Computed values

[r2SCAN+rVV10] N on S's site beside a vacancy of S in the same plane in free-standing monolayer 2H-MoS2 (remark: a lower bound, as the guest's own compounds aren't counted; not checked against measurements): formation energy when neutral (Mo-rich, with N from N2 gas) = 1.98 eV, formation energy when neutral (S-rich, with N from N2 gas) = 4.75 eV
[HSE06 hybrid DFT] V_W vacancy in freestanding 1L-WSe2 (2H phase) at biaxial strain ε = +2% (tensile) (remark: not checked against measurements): formation energy when neutral (from bcc W) = 5.74 eV, formation energy when neutral (W-rich) = 5.74 eV, formation energy when neutral (Se-rich) = 3.83 eV
[rev-vdW-DF2] freestanding 2H-WS2 (monolayer, 2% biaxial compressive strain) with one W interstitial inside the sheet (remark: the same atoms are lower as another defect; not checked against measurements): formation energy when neutral (from bcc W) = 6.09 eV, formation energy when neutral (W-rich) = 6.09 eV, formation energy when neutral (S-rich) = 8.54 eV
[rev-vdW-DF2] C on B's site beside P on N's site in free-standing monolayer h-BN (remark: depends on the cell's size; not checked against measurements): formation energy when neutral (from graphite, black P, α-B and N2 gas) = 7.33 eV
[HSE06 hybrid DFT] Sb-for-Ga substitution in a freestanding monolayer of GaS (remark: a lower bound, as the guest's own compounds aren't counted; not checked against measurements): formation energy when neutral (Ga-rich, with Sb from solid Sb) = 2.92 eV, formation energy when neutral (S-rich, with Sb from solid Sb) = 1.38 eV
[HSE06 hybrid DFT] Ge substitutional at the Mo site of freestanding single-layer 2H-MoTe2 (remark: a lower bound, as the guest's own compounds aren't counted; not checked against measurements): formation energy when neutral (Mo-rich, with Ge from diamond-structure Ge) = 3.45 eV, formation energy when neutral (Te-rich, with Ge from diamond-structure Ge) = 2.45 eV